We ran HSE06+D3 on SbPO₄ (P2₁/m, #11) and found that its computed direct band gap is 5.86 eV, its D_calc is 4.49 g cm⁻³ and its energy relative to competing phases is -77 meV atom⁻¹. In experiments on SbPO4 (P21/m), the density is 4.45 g/cm³ (X-ray density).
When Al₄ZnAs₄Se (Pmn2₁, #31) is calculated with HSE, the computed direct band gap is 2.23 eV.
When Sc₂MnSe₂S₂ (Imma, #74) is calculated with HSE, the computed direct band gap is 2.00 eV.
When FeO (C2/m, #12) is calculated with HSE, the computed direct band gap is 2.29 eV, the D_calc is 5.85 g cm⁻³ and the energy relative to competing phases is -11 meV atom⁻¹. Experiment gives FeO (wüstite, Fm-3m) a density of 5.7 g/cm³.
When MnMg₄Te₄Se (Cm, #8) is calculated with HSE, the computed direct band gap is 3.05 eV, the D_calc is 3.86 g cm⁻³ and the energy relative to competing phases is 11 meV atom⁻¹.
We ran HSE on Cu₂Y₂O₅ (Pna2₁, #33) and found that its computed direct band gap is 3.63 eV, its D_calc is 5.43 g cm⁻³ and its energy relative to competing phases is 3 meV atom⁻¹.
We ran HSE on Cd₃Mg₂TeS₄ (Cm, #8) and found that its computed direct band gap is 1.85 eV.
When columbite-type V₂MgO₆ is calculated with HSE, the computed direct band gap is 3.78 eV, the D_calc is 4.09 g cm⁻³ and the energy relative to competing phases is 76 meV atom⁻¹.